Simulation summary

crystal  symmetry  method  ρ × λ (worst axis) [×10⁻¹⁶ Ω m²]
NbTeSe  P3m1  r2SCAN+rVV10  33.0